Simulation summary

According to PBE, a LaOS(110) slab in Cmce (t_film = 8.0 Å) has an electron affinity of 1.72 eV.